B3 MgSe, +1% isotropic strain within the (110) plane | DD-r2SCANH | calculated minimum direct band gap 4.342 eV; vs experiment: unstrained MgSe (zinc blende, F-43m): band gap 4.05 eV (300 K)
Ca1 Pt1 Te1 [I41md, #109] | HSE06 | mean density of states in a window of roughly ±0.2 eV centred on EF 0.210 states/eV per atom | C11 101.4 GPa | C12 43.20 GPa | C13 61.20 GPa | C33 150.1 GPa | C44 -1.14 GPa